Computed values

Calculations on the (111) surface of Co₇Pt in No. 225 with DFT-PBEsol yield a surface energy of 2.30 J/m2.
Calculations on the (011) surface of BaPdIn in Pbcm with DFT (r2SCAN) yield a work function of 2.76 eV.
Calculations on the (311) surface of Sc₂OsAu in No. 225 with r2SCAN+rVV10 yield a surface energy of 2.10 J/m2.
Calculations on La on Zr's site in Zr2TiO6 in P42/mnm with the study of a defect (r2SCAN, against HSE06's band edges) yield a defect's formation energy in mid-gap, under the growth that favours it of 1.53 eV.
With DFT (r2SCAN), we obtain for the (210) surface of Be₈Sn₇SiAs₁₂P₄ in No. 1 a surface energy of 0.87 J/m2.
Calculations on Ba2Hf7O16 in R-3 with DFT (r2SCAN) yield an electronic permittivity by r2SCAN of 4.36.
Calculations on Ge₈Te₇Se in No. 160 with hybrid DFT (HSE06) yield a calculated band gap of 0.62 eV.
With the study of a defect (r2SCAN, against HSE06's band edges), we obtain for the nitrogen interstitial in Ca₃SbBO₃ in No. 194 a defect's formation energy in mid-gap, under the growth that favours it of 2.41 eV and an interstitial's formation energy in mid-gap, from its element of 1.15 eV.
Calculations on Mg₄Zr in No. 12 with DFT (r2SCAN) yield a formation energy of 0.00 eV/atom.
Calculations on BaZnOSe in Cmcm with hybrid DFT (HSE06) yield a calculated band gap of 3.00 eV.
Calculations on the (100) surface of Ho₂MgTe₄ in No. 227 with r2SCAN+rVV10 yield a surface energy of 0.54 J/m2.
Calculations on CdGaSbSe in Pca21 with r2SCAN+rVV10 yield a shear modulus of 23 GPa and a Young's modulus of 60 GPa.